Task: estimate the TASK result for an O vacancy with added 2 H near the interface of La-doped HfO2/SiO2 on Si(001) (0.2 Å into the amorphous HfO2 from interface 2, the first interface of SiO2 with HfO2) (remark: one site in one model; shallow levels aren't counted).
Answer: thermodynamically stable charge state with the Fermi level at the Si valence band maximum 2 e and thermodynamically stable charge state for EF at the Si CBM 0.00 e

Q: What does TASK give for S on Si's site near the interface of SiO2 on Si(001) (model 3) (3.7 Å into the Si from interface 1) (remark: one site in one model; shallow levels aren't counted)?
A: The thermodynamically stable charge state with the Fermi level at the Si valence band maximum is 1 e and the thermodynamically stable charge state for EF at the Si CBM is 0.00 e.

Q: What does TASK give for a Si dangling bond with N_2O back-bonds and its Si swapped for As, in the interface region of Si₄O₅N₂ on a Si(001) substrate (4.1 Å into the amorphous Si4O5N2 from interface 1) (remark: one site in one model; shallow levels aren't counted)?
A: The thermodynamically stable charge state with the Fermi level at the Si valence band maximum is 0.00 e and the thermodynamically stable charge state for EF at the Si CBM is -1 e.